Computed values

Crystal  Functional  Remark  Result  lab value
SrO2(001) (I4/mmm) grown on BiVO4(010) (C2/c)  r2SCAN+rVV10 with HSE06 band edges  -  valence offset (film less substrate) 1.16 eV; conduction offset (film less substrate) 2.73 eV  -
interface between In(101) and Sr-terminated orthorhombic perovskite-type SrZrO3(101)  r2SCAN+rVV10  -  spacing 2.76 Å  -
monolayer ZrSSe stacked on monolayer MoSTe  r2SCAN+rVV10 with HSE06 band edges  unreliable, as it has next to no gap; this method failed a lab check: barrier for holes  hole barrier from the lower sheet into the upper 1.08 eV  -
monolayer CaFI stacked on monolayer PtO2  r2SCAN+rVV10  -  binding energy 12.9 meV/Å²; spacing 3.17 Å; interface dipole -0.145 eV  -
La(0001) (P63/mmc) grown on BaS(100) (Fm-3m)  r2SCAN+rVV10  -  shortest distance across 2.91 Å; interface dipole 1.27 eV  -
YBO3(100) (Cmcm) grown on MoSe2(0001) (P63/mmc)  r2SCAN+rVV10 with HSE06 band edges  -  valence offset (film less substrate) -1.65 eV; conduction offset (film less substrate) 4.07 eV  -
Fm-3m Co2MnAl(110) on Fm-3m Au(110)  r2SCAN+rVV10  -  work of separation 3.25 J/m²; shortest distance across 2.54 Å; contact potential -0.330 eV  -
Cr/CdTe(110) metal-semiconductor junction  r2SCAN with HSE06 band edges  this method failed a lab check: a barrier's change between two contacts on one III–V crystal; this method failed a lab check: a barrier's change between two nitrides or other such compounds on Si or Ge  electron barrier -0.312 eV; hole barrier 1.56 eV  Cr on CdTe: Schottky barrier for holes = 0.99 eV (single crystal, p-type, stoichiometric surface, cleaved or hydrogen heat treated)